{"formula": "TiN(100) (clean surface)", "case": "reaction RuCpEt(CO)2 → Ru(C5H5)(CO)2* + Et* (RuCpEt(CO)2 = dicarbonyl(cyclopentadienyl)(ethyl)ruthenium) at a full inhibitor layer of butanethiol (bound by BuSH → C4H9S* + ½ H2; 5.6 per nm²), less one molecule per cell,, surface cell area 1.78 nm²", "xc": "optB88-vdW//r2SCAN+rVV10", "remark": "not checked against measurements; from a constrained structure, not a true saddle; the inhibitors move aside, over an unknown barrier; the reference layer relaxed to a lower form", "transition-state energy (relative to the separated reactants) [eV]": 3.33, "shift of the transition-state energy by the inhibitor (inhibited less uninhibited surface, each at its best site) [eV]": 3.63}
{"formula": "aminated monoclinic HfO2(001), with 3.8 bridging NH2 and 3.8 bridging OH per nm²", "case": "reaction N-H* + MoO2Cl2 → N-MoO2Cl* + HCl at a full inhibitor layer of aniline (bound by aniline + NH2* → C6H6N* + NH3; 3.8 per nm²), less one molecule per cell,, 1.06 nm² cell", "xc": "ωB97M-V//r2SCAN+rVV10", "remark": "not checked against measurements; an unconfirmed saddle; the slab has a lower form", "transition-state energy (relative to the separated reactants) [eV]": -0.91, "activation barrier (from the adsorbed state) [eV]": 0.83, "shift of the transition-state energy by the inhibitor (inhibited less uninhibited surface, each at its best site) [eV]": -0.06}
{"formula": "bare W(110) slab", "case": "reaction MoCl5 → MoCl5* (between the inhibitors) at a full inhibitor layer of butanethiol (bound by BuSH → C4H9S* + ½ H2; 6.1 per nm²), less one molecule per cell,, surface cell area 1.48 nm²", "xc": "optB88-vdW//r2SCAN+rVV10", "remark": "not checked against measurements; the inhibitors move aside, over an unknown barrier; the reference layer relaxed to a lower form; the top may be a constrained point on the way into the layer", "transition-state energy (relative to the separated reactants) [eV]": -1.36}
{"formula": "bare Cu(111) slab", "case": "reaction Ir(MeCp)(chd) → Ir(chd)* + MeCp* (Ir(MeCp)(chd) = (1,3-cyclohexadiene)(methylcyclopentadienyl)iridium) at a full inhibitor layer of aniline (bound by aniline → C6H6N* + ½ H2; 5.4 per nm²), less one molecule per cell,, surface cell area 1.48 nm²", "xc": "r2SCAN+rVV10", "remark": "not checked against measurements; a surface atom is drawn up, over an unknown barrier; from a constrained structure, not a true saddle; the inhibitors move aside, over an unknown barrier", "transition-state energy (relative to the separated reactants) [eV]": 2.64, "activation barrier (from the adsorbed state) [eV]": 3.27, "shift of the transition-state energy by the inhibitor (inhibited less uninhibited surface, each at its best site) [eV]": 2.67}
{"formula": "amorphous SiO2 with 4.1 OH per nm²", "case": "reaction [C6H5O]* + Ru(EtCp)2 → EtCp* + [C6H5O]Ru(EtCp) (Ru(EtCp)2 = bis(ethylcyclopentadienyl)ruthenium) at a full inhibitor layer of phenol (bound by phenol + OH* → C6H5O* + H2O; 4.1 per nm²), 1.45 nm² cell", "xc": "r2SCAN+rVV10", "remark": "not checked against measurements; from a constrained structure, not a true saddle; one patch of a glass that a learned potential made; the slab has a lower form", "transition-state energy (relative to the separated reactants) [eV]": 4.75, "activation barrier (from the adsorbed state) [eV]": 5.66}
{"formula": "bare Ru(0001) slab", "case": "reaction [C4H11O3Si]H* + Ru(EtCp)2 → [C4H11O3Si]Ru(EtCp)* + EtCpH (Ru(EtCp)2 = bis(ethylcyclopentadienyl)ruthenium) at a full inhibitor layer of butyltrihydroxysilane (bound by Si(nBu)(OH)3 → SiC4H11O3* + ½ H2; 5.1 per nm²), surface cell area 1.57 nm²", "xc": "optB88-vdW//r2SCAN+rVV10", "remark": "not checked against measurements; from a constrained structure, not a true saddle", "transition-state energy (relative to the separated reactants) [eV]": 4.29, "activation barrier (from the adsorbed state) [eV]": 5.16}